Computed values

WC predicts that monoclinic K$_2$Au$_2$ZrTe$_4$ (C2) (remark: doubtful: it includes the strain energy of another functional's geometry) has a configurational energy relative to the ordered C222 structure containing 100% unlike pairs of 109.7 meV atom⁻¹.

SG4 predicts that Cs2Cu2ZrTe4 (C2) (remark: doubtful: it includes the strain energy of another functional's geometry) has a configurational energy relative to the ordered C222 structure containing 100% unlike pairs of 121.3 meV atom⁻¹.

MACE-MPA-0 (machine-learned potential) predicts that monoclinic K$_2$Ag$_2$TiS$_4$ (P2) (ordered C222 structure with 50% unlike-atom pairs) has a configurational energy relative to the ordered C222 structure containing 100% unlike pairs of 39.58 meV atom⁻¹.

PBEsol gives triclinic Rb$_2$Li$_2$ZrS$_4$ (P1) a configurational energy relative to the ordered C222 structure containing 100% unlike pairs of 107.3 meV atom⁻¹.